First-principles data

Crystal  Symmetry  Case  Method  Remark  Result  experimental value
AlSe2O5F  P2/c  -  r2SCAN+D4  -  formation energy per atom -1.71 eV atom⁻¹  -
MnAlGe (manganese aluminum germanide)  I4mm  NSP calculation  DFT-r2SCAN  -  ρ 6.70 g/cc; atomisation energy per atom 3.61 eV atom⁻¹  MnAlGe (tetragonal, P4/nmm): density 5.65 g/cm³
Na2AlNbO5(011) slab  Cc  -  DFT-r2SCAN  -  surface formation energy 1.03 J/m^2  -
CsK8Br  R3m  -  optB86b-vdW  -  magnetization M 0.00 Bohr magnetons per atom  -
Tb6IrSe5(010) slab  C2/m  -  DFT-r2SCAN  -  vacuum work function 2.86 eV  -
CsInO2  Pbca  -  r2SCAN+rVV10  -  magnetization M 0.00 Bohr magnetons per atom  -
CaMnO3  Pnma  -  r2SCAN+U, quasi-harmonic to first order  -  average linear thermal expansion coefficient at 300 K (r2SCAN+U) 8.4 ×10⁻⁶ K⁻¹; average linear CTE (300–1000 K, r2SCAN+U) 10.2 ×10⁻⁶ K⁻¹; Grüneisen γ (r²SCAN+U, 300 K) 1.55; (∂p/∂T)_V (300 K, r2SCAN+U) 4.73 MPa/K  linear thermal expansion coefficient 17.5 10⁻⁶/K
Tl3InNb4O8F8  P1  -  r2SCAN+rVV10  -  magnetization M 0.00 Bohr magnetons per atom  -
Ti2AlC MAX phase  -  -  DFT-r2SCAN  -  ρ 4.04 g/cc; energy relative to competing phases -13 meV atom⁻¹; atomisation energy per atom 5.93 eV atom⁻¹; density of states at the Fermi level 0.31 per eV per atom  density 4.1 g/cm³ (211 MAX phase)
Li3GeAs3Te7  R3  -  DFT-HSE06  -  calculated band-gap energy 1.43 eV  -
Th3N4 (trithorium tetranitride)  I-43d  -  HSE06 with spin-orbit coupling where it matters, over all directions  -  electron effective mass m* 0.63 m0  -
Hf4CN3  P63mc  -  DFT-r2SCAN  -  ratio of the two largest principal plasma energies (smaller/larger) 1; flat-surface solar absorptance 40 %; visible light transmission (VLT) at 10 nm film thickness 47 %; plasmonic figure of merit −ε′/ε″ at 532 nm 0.38; reflectance at 532 nm 48 %; reflectance difference between polarizations at 532 nm 4 points  -
TiTaIrPtGe2  Pmc21  -  DFT-HSE06  -  magnetization M 0.00 Bohr magnetons per atom  -
CrTiNbO6  P-421m  -  r2SCAN+U  -  formation energy per atom -2.93 eV atom⁻¹  -
Bi2GeO5  Cmc21  -  DFT-PBEsol  -  formation energy per atom -1.47 eV atom⁻¹  -
6H-SiC  P63mc  -  DFT-HSE06  -  calculated smallest direct band-gap energy Eg,dir 4.12 eV  SiC (cubic, F-43m): smallest direct gap 6.0 eV (300 K)
Cs2PbSn  I4122  temperature: 300  Boltzmann equation in PET-MAD, on a structure that the potential relaxed and DFT didn't  -  relative coherence contribution to the lattice thermal conductivity at 300 K (BTE, machine-learned potential) 31.00 %; four-phonon scattering rate normalized to the total rate for heat-carrying phonons at 300 K (BTE with MLP force constants) 8.0 %; phonon MFP at 50% of cumulative κL at 300 K from the Boltzmann transport equation with an MLIP 17.6 nm; lattice thermal conductivity κa at 300 K (Boltzmann transport, ML potential) 0.25 W/(m K); b-axis lattice thermal conductivity at 300 K (machine-learned interatomic potential, phonon BTE) 0.25 W/(m K); MLIP-based BTE lattice thermal conductivity along c at 300 K 0.24 W/(m K)  -
InSiPSe  P63mc  -  HSE06 with spin-orbit coupling where it matters, at 300 K  -  m*_DOS,e (HSE06) 2.27 m0  -
lithiated spinel LiTiO2  -  NSP calculation  DFT-r2SCAN  -  ρ 4.02 g/cc; density of states at the Fermi level 0.463 per eV per atom  LiTiO2 (Fm-3m): density 3.8 g/cm³ (powder, cubic, disordered Li and Ti)
Mg6TaO8  Cmme  -  DFT-HSE06  -  calculated band-gap energy 1.50 eV  -
AgThNSe  P4/nmm  -  DFT-HSE06  without LO-TO splitting  highest Γ-point phonon frequency 554 cm⁻¹  -
SrCaNi2H6  Fm-3m  -  DFT-r2SCAN  -  lowest principal plasma energy 5.05 eV; ratio of the two largest principal plasma energies (smaller/larger) 1; flat-surface solar absorptance 42 %; visible light transmission (VLT) at 200 nm film thickness 5 %; plasmonic figure of merit −ε′/ε″ at 555 nm 0.00; reflectance at 555 nm 12 %  -
NaCl-type vanadium monohydride(210) slab  -  -  DFT-r2SCAN  -  vacuum work function 3.70 eV  -
SnGe2O6  P42/mnm  -  DFT-HSE06  -  calculated smallest direct band-gap energy Eg,dir 3.30 eV; ρ 6.54 g/cc; energy relative to competing phases 36 meV atom⁻¹  -